Simulation summary

## S1 V2 (P4/nmm), neutral S vacancy defect (Va_S), 24-atom cell, V-rich
LDA results
remark: doubtful: it includes the strain energy of another functional's geometry
defect formation enthalpy ΔH_f: 0.90 eV

## Ta2W3Mo2 (C2/m), neutral Ta vacancy, 28-atom cell
r²SCAN results
N(E) within ~0.4 eV of E_F: 0.559 states/eV per atom

## C2 Hf1 Si1 (P-4m2), P incorporated on the Si sublattice (P_Si), 1 in 8
r²SCAN results
ΔE_sub: 1.25 eV

## MnB (Cmcm), Lu substituting for Mn, 12.5% Lu
HSE06 results
N(E) within ~0.4 eV of E_F: 0.266 states/eV per atom
near-E_F spin polarization: -33.71 %
cell spin magnetic moment: 26.2 μB
maximum local spin moment: 3.901 μB